With r²SCAN+rVV10, we obtain for the reaction Ag(THF)* + Cl* → Ag vacancy + AgCl(THF)(g) at a top Ag atom (originally bonded to 4 Cl) on AgCl(100) (1.81 nm² cell) (remark: not checked against measurements; the whole slab distorted, so it may not be the real surface) a desorption energy of the etch product of 2.66 eV. Calculations on the gas-phase protolysis TiCp(OH)2Cl + H2O → TiCp(OH)3 + HCl with CCSD(T)//ωB97X-D3(BJ) (remark: the same calculation in ωB97M-V missed its lab check on activation energies; the saddle lies below the separated products; its basis overbinds saddles with such heavy atoms, so the barrier is probably too low) yield an activation enthalpy at 298 K (from separated reactants, singlet path) of 25.4 kJ/mol. Calculations on the second transition state in the aqueous cleavage of the Si-O bond of Si(OH)3-OB(OH)2 (a cluster model of borosilicate glass) by water (helped by NH3) (3 further explicit waters, etchant at 1 mol/L, associative path; at this point: Si-O breaks) with ωB97M-V/SMD//B3LYP-D4 yield a Si-O Wiberg bond order (bond to the leaving group) of 0.23, an intrinsic atomic orbital charge on the central Si of 1.89 e and an intrinsic atomic orbital charge on the leaving O of -0.87 e. With LAK on r²SCAN geometries, we obtain for an O atom (bonded to 1 Ga and 3 Zn; 3.26 Å from the defect) at interstitial H (charge +1; as a hydroxyl; nearest metals Zn at 2.3 Å, Zn at 2.4 Å, Ga at 2.6 Å, Zn at 2.7 Å and Zn at 3.1 Å) in amorphous Ga-Zn-O with Ga:Zn = 1:2 (remark: such values missed their lab check; a learned potential made the glass; includes a lasting rearrangement of the glass) a quadrupole coupling C_Q of ¹⁷O of 3.04 MHz. With r²SCAN + one-dimensional multiphonon theory with HSE06 coupling, we obtain for Au on Al's site in α-Al2O3 (R-3c) (net spin 0 μB at charge +2 and 1 μB at charge +1) (remark: the carrier changes its orbital on the way; such values missed their lab check badly, and real capture can be far faster) a direct multiphonon capture cross-section at 300 K (hole capture at charge +1) of 8.2e-21 cm². With rev-vdW-DF2, we obtain for the reaction Ni(Cp)* → Ni* + (Cp)* on Al-terminated NiAl(100) (remark: a much lower path may exist; the saddle is mainly another motion than the bond's breaking) a Ni-C distance in the transition state (breaking bond) of 2.11 Å, a magnitude of the transition state's imaginary frequency (rigid slab) of 38 cm-1, a net Bader charge on the adsorbate in the transition state of -2.17 e and a zero-point correction to the forward barrier of -0.07 eV. With transition-state theory on ωB97M-V//r²SCAN+rVV10 with a CCSD(T) cluster correction, we obtain for the ligand transfer O* + BBr3 → O-BBr2* + Br*, which hands Br to a top Si atom (originally bonded to 4 O) on amorphous SiO2 with 1.4 free OH groups per square nanometre (1.45 nm² slab cell) (remark: not checked against measurements; one patch of a glass that a learned potential made; the site is in a strained three-membered ring; the surface is metastable, as it has a lower form; this method's largest rise lies between other states) a log10 of the rate of crossing the barrier in s⁻¹ (from the gas at 1 Torr, per free site, 150 °C) of 2.8, a log10 of the rate of crossing the barrier in s⁻¹ (from the gas at 1 Torr, per free site, 250 °C) of 2.4 and a log10 of the rate of crossing the barrier in s⁻¹ (from the gas at 1 Torr, per free site, 350 °C) of 2.2. With HSE06, we obtain for the •Si≡Si3 defect near the Al2O3/Si(001) interface (0.5 Å into the Si from interface 2, the lower (001) face of Si against Al2O3, total charge 0, reaction: Si• + NH3 → Si-NH2 + H) (remark: one path at one site in one model; the bonds that change differ from those named; the end is hardly a minimum; the products have a lower arrangement; not checked against measurements) an energy of the final state relative to the neutral dangling bond alone and NH3 in the gas of 0.81 eV.